Simulation summary

* AgPd₂Hf (P4/mmm, tetragonal): PET-OMat-S (machine-learned potential) incompressibility 140 GPa
* La₆As₂SbP₃ (C2/m, monoclinic): MACE-MPA-0 (machine-learned potential) incompressibility 63 GPa
* AgCd₃Ca₄ (Im3̄m, cubic): PET-OMat-S (machine-learned potential) incompressibility 30 GPa
* GaNbTa₂N (Cmc2₁, orthorhombic): PET-OMat-S (machine-learned potential) incompressibility 201 GPa